crystal & space group & theory & computed energy band gap [eV] \\
\hline
trigonal Al3PtTi2 & P3m1 & HSE & 0.00 \\